Calculated properties

1. In2GaAlSb2As2 (space group Pmm2): GGA-PBEsol (remark: doubtful: it includes the strain energy of another functional's geometry) energy of mixing from In2GaAlSb4 and In2GaAlAs4 in the Pmm2 structure 25.01 meV/atom